Simulation summary

r²SCAN gives orthorhombic ordered Ta0.5Nb1.5Ru3 in Amm2 a ρ of 11.31 g cm⁻³, a mean nearest-neighbour distance of 2.622 Å, a unit-cell parameter a of 4.494 Å, a lattice constant b of 4.494 Å, a c of 15.50 Å and a mean Ta–neighbor distance (8 nearest neighbors) of 2.688 Å.
GGA-PBEsol gives orthorhombic B2InV5 in Immm a density of states within about 0.4 eV of the Fermi energy of 0.645 states/eV per atom, a Hill-averaged shear modulus GH of 67.62 GPa, a modulus of elasticity (Hill average) of 180.3 GPa, a highest phonon frequency at q = 0 for the cell used in the calculation of 679.8 1/cm, a ν_VRH of 0.333 and a longitudinal wave speed cL in a polycrystal of 6.469 km/s.
HISS gives monoclinic Ca3N6YZr2 in C2/m a theoretical energy gap of 0.0 eV.
GGA-PBEsol gives a (101)-oriented surface of tetragonal Al2Co3W in P4/mmm (7.9-Å-thick slab) a WF of 4.3 eV.